Computed values

At the DD-PBE0 on HSE06 geometries level, a complex of an O interstitial and a lattice vacancy (O_i–V_Si) in Si (charge -1, spin 1/2, about C2v symmetry, nucleus: Si with 3 Si at 2.33 to 2.38 Å, with the most spin, mean of 2 alike) (remark: the isotropic part lacks core polarization) shows an isotropic ²⁹Si hyperfine coupling a of -357 MHz and an axial ²⁹Si hyperfine coupling b (A∥ = a + 2b) of -24.7 MHz.
At the DD-PBE0 on HSE06 geometries level, a complex of a H interstitial and substitutional C on the N site (H_i–C_N) in sinoite (Si2N2O) (charge -1, spin 1/2, about C1 symmetry, nucleus: Si with 1 O at 1.64 Å, 2 N at 1.73 to 1.74 Å and 1 C at 1.78 Å, 2.44 Å from the atom with the most spin) (remark: this charge is never the stable one; the isotropic part lacks core polarization) shows an isotropic ²⁹Si hyperfine coupling a of -1.35 MHz and an axial ²⁹Si hyperfine coupling b (A∥ = a + 2b) of -3.89 MHz.
At the r2SCAN on HSE06 geometries level, a complex of a H interstitial and substitutional Cl on the C site (H_i–Cl_C) in 4H-SiC (P63mc, #186) (4H polytype, charge +1, spin 1/2, on the quasi-cubic site of C, about C1 symmetry, nucleus: Si with 4 C at 1.89 to 1.90 Å and 1 Si at 2.61 Å, 2.61 Å from the atom with the most spin) (remark: the isotropic part lacks core polarization) shows an isotropic ²⁹Si hyperfine coupling a of -24.2 MHz and an axial ²⁹Si hyperfine coupling b (A∥ = a + 2b) of -2.18 MHz.
According to DD-PBE0 on HSE06 geometries, a complex of substitutional P on the Si site and substitutional C on the N site (P_Si–C_N) in beta-Si3N4 (P63/m, #176) (charge -1, spin 1/2, on the N site with 3 Si at a mean 1.74 Å, about Cs symmetry, nucleus: Si with 4 N at 1.68 to 1.74 Å, 3.0 Å from the atom with the most spin, mean of 2 alike) (remark: this charge is never the stable one; the isotropic part lacks core polarization) has an isotropic ²⁹Si hyperfine coupling a of -89.8 MHz and an axial ²⁹Si hyperfine coupling b (A∥ = a + 2b) of -6.40 MHz.
At the DD-PBE0 on HSE06 geometries level, a silicon–oxygen divacancy (V_Si–V_O) in alpha-quartz SiO2 (charge -1, spin 1/2, about C1 symmetry, nucleus: Si with 4 O at 1.59 to 1.65 Å, 1.59 Å from the atom with the most spin) (remark: the isotropic part lacks core polarization) shows an isotropic ²⁹Si hyperfine coupling a of 28.6 MHz and an axial ²⁹Si hyperfine coupling b (A∥ = a + 2b) of -1.58 MHz.
According to DD-PBE0 on HSE06 geometries, a vacancy on the Si sublattice (V_Si) in zinc-blende SiGe (an ordered alloy, charge +1, spin 1/2, about C3v symmetry, nucleus: Si with 4 Ge at 2.40 to 2.43 Å, 5.95 Å from the atom with the most spin, mean of 3 alike) (remark: sensitive to the k-mesh; the isotropic part lacks core polarization) has an isotropic ²⁹Si hyperfine coupling a of -9.19 MHz and an axial ²⁹Si hyperfine coupling b (A∥ = a + 2b) of -3.21 MHz.